First-principles data

NiAs-type TiSe in P63/mmc, #194, Sc_Ti, sublattice concentration 1/18 | DFT-HSE06 (remark: doubtful: it includes the strain energy of another functional's geometry) | substitution energy: -0.87 eV
Ba2Pd3Ga4Sn in C222, #21, Al_Ga (site 1 of 3), sublattice concentration 1/12 | DFT-r2SCAN | substitution energy: -0.04 eV
TaSe2 in P-6m2, #187, Nb_Ta (site 1 of 3), sublattice concentration 1/12 | rVV10 | substitution energy: -0.21 eV
SnGe5 in P63mc, #186, P_Ge (site 4 of 5), sublattice concentration 1/40 | DFT-r2SCAN (remark: doubtful) | substitution energy: 0.52 eV